DFT results

orthorhombic CrSc2SbO8 [Cmmm, no. 65] by DFT (r2SCAN) => largest on-site spin moment 1.059 μ_B
orthorhombic Cd3S2Te [Fdd2, no. 43], bismuth dopant on a tellurium site (Bi_Te), 1-in-4 replacement by DFT (PBEsol) (remark: doubtful) => net spin magnetic moment per cell 0.296 μ_B, largest on-site spin moment 0.080 μ_B
hexagonal InAg3 [P63/mmc, no. 194], (0001) facet, d_slab = 9.5 Å by hybrid DFT (HSE06) => N(E) within ~0.2 eV of EF 0.303 states/eV per atom
FeCo5Al6 [Cmmm], (010) surface, 18.0 Å film by HISS => computed Eg 0.00 eV
RuBiAs [P21/c], (010) surface, 9.7 Å film by rev-vdW-DF2 (remark: doubtful: it includes the strain energy of another functional's geometry) => surface energy σ 1.11 J/m2
UOs3B2 [P6/mmm], neutral Os vacancy, 36-atom cell by DFT (r2SCAN) => N(E) within ~0.4 eV of EF 0.572 states/eV per atom, spin polarization near the Fermi level 25.52 %, net spin magnetic moment per cell 7.416 μ_B, largest on-site spin moment 1.544 μ_B
tetragonal CuIr2Sc3 [P4/mmm, no. 123], (110) facet, d_slab = 8.9 Å by DFT (PBEsol) => surface energy σ 1.70 J/m2
orthorhombic In3ZrHf2 [Cmmm, no. 65] by optB88-vdW => N(E) within ~0.2 eV of EF 0.637 states/eV per atom
cubic Zn4ZrHf [F-43m, no. 216], yttrium dopant on a hafnium site (Y_Hf), 1-in-4 replacement by DFT (r2SCAN) => substitution energy E_sub -0.09 eV
monoclinic Ga3InN2As2 [Cm, no. 8], (010) facet, d_slab = 7.2 Å by DFT (PBEsol) => EA 4.45 eV
tetragonal CoRh [I41/amd, no. 141] by MACE-MPA-0 (machine-learned potential) => cell volume per atom 12.8 Å³ per atom
monoclinic Al5CuNi6 [C2/m, no. 12], gallium dopant on a nickel site (Ga_Ni) (next to 7 Al, 1 Cu and 6 Ni), 1-in-12 replacement by r2SCAN+rVV10 => N(E) within ~0.4 eV of EF 0.411 states/eV per atom
hexagonal Al3Au2RhHf3 [P-62m, no. 189] by hybrid DFT (HSE06) (remark: doubtful: it includes the strain energy of another functional's geometry) => heat of formation -0.82 eV per atom
cubic AmP [Fm-3m, no. 225], (001) facet, d_slab = 8.4 Å by MS-B86bl => work function 3.40 eV
rhombohedral BiLaCa2O6 [R-3, no. 148] by hybrid DFT (HSE06) => computed widest band gap in the vicinity of the Fermi level 4.060 eV, computed gap between the highest occupied and lowest unoccupied levels 4.060 eV
orthorhombic Co5RuTa2 [Cmmm, no. 65], zirconium dopant on a tantalum site (Zr_Ta), 1-in-8 replacement by hybrid DFT (HSE06) => substitution energy E_sub 0.38 eV
trigonal InSr2 [P31m, no. 157], neutral indium vacancy (V_In) (9-fold site), cell size N_atoms = 27 by DFT (PBEsol) => N(E) within ~0.4 eV of EF 0.899 states/eV per atom
trigonal GaRh3Sc2 [P-3m1, no. 164] by rMS-RPBEl => N(E) within ~0.4 eV of EF 0.265 states/eV per atom
Cs5HBr4 [Fmmm], Cl substituting for Br (site 2 of 2), 1 in 12 by DFT (r2SCAN) (remark: doubtful: the cells may differ in a second way, such as a distortion that only some of them made, so their differences needn't come from the stated change) => average distance from the dopant site to its 6 nearest neighbors 3.566 Å
trigonal Cu3AgTi2 [P3m1, no. 156], (11-20) facet, d_slab = 8.1 Å by hybrid DFT (HSE06) => computed Eg 0.00 eV
Pt5Cr, (010) surface slab, around 12 angstroms thick, outermost platinum swapped out for gold by DFT (PBEsol) => N(E) within ~0.2 eV of EF 0.918 states/eV per atom, spin polarization near the Fermi level 52.71 %, largest on-site spin moment 2.986 μ_B
orthorhombic Si [P2221, no. 17], substitutional arsenic impurity (As_Si) (site 7 of 7), 1-in-36 replacement by DFT (r2SCAN) => substitution energy E_sub 0.61 eV
RhPt [P4/nmm], (100) surface, 10.9 Å film by hybrid DFT (HSE06) => N(E) within ~0.2 eV of EF 0.963 states/eV per atom
tetragonal Cu2SrSiS4 [I-42m, no. 121], antimony dopant on a silicon site (Sb_Si), 1-in-4 replacement by DFT (r2SCAN) => computed widest band gap in the vicinity of the Fermi level 0.998 eV, computed gap between the highest occupied and lowest unoccupied levels 0.000 eV [measured: undoped Cu2SrSiS4 (trigonal): band gap 3.4 eV]
orthorhombic Sn3Pd2RhY2La [Amm2, no. 38], (010) facet, d_slab = 6.5 Å by DFT (r2SCAN) => computed Eg 0.00 eV
trigonal GeGaSbSe [P3m1, no. 156] by rVV10 (remark: doubtful: it relaxed to a cell whose proportions differ from the given one's by over 8%) => polycrystalline shear modulus in the Voigt-Reuss-Hill approximation 18.34 GPa, aggregate Young's modulus Y (VRH) 46.34 GPa, single-crystal elastic constant C11 79.76 GPa, single-crystal elastic constant C12 20.97 GPa, single-crystal elastic constant C13 21.88 GPa
rhombohedral Y8As4PSe3 [R-3m, no. 166], neutral arsenic self-interstitial (As_i), 32 atoms per supercell, pure elements as reference by DFT (PBEsol) => E_f 3.32 eV
In3N2P [R3], neutral N-on-P antisite (site 2 of 2), 24-atom cell, from the pure elements by mBEEF (remark: doubtful: it includes the strain energy of another functional's geometry) => E_f 0.04 eV
rhombohedral SnGe5Si8 [R3m, no. 160] by optPBE-vdW => N(E) within ~0.4 eV of EF 0.095 states/eV per atom
hexagonal GaCuMn [P-6m2, no. 187], (11-20) facet, d_slab = 8.1 Å by HSEsol (remark: doubtful) => work function 4.62 eV
monoclinic Al2In3P4Sb [Cm, no. 8], neutral antisite indium on the aluminum sublattice (In_Al) (next to 3 P and 1 Sb), 30 atoms per supercell, pure elements as reference by PET-OMat-S+D3(BJ) (machine-learned potential) => E_f 0.22 eV
monoclinic LaKGeSe4 [P21, no. 4], neutral potassium self-interstitial (K_i), 28 atoms per supercell, pure elements as reference by DFT (PBEsol) => E_f -0.30 eV